Simulation summary

With HSE06@PBE, we obtain for orthorhombic magnesium cadmium selenide MgCd3Se4 [Amm2, No. 38] (uniaxial strain ε = -3% along [100]) a calculated band gap of 1.59 eV.